Calculated properties

- gaseous MnCp(CO)(PH3), name: carbonyl(cyclopentadienyl)(phosphine)manganese: r2SCAN-D4//ωB97X-D3(BJ) (remark: a ground state's spin is unsure) electronic energy of the quintet relative to the triplet 0.81 eV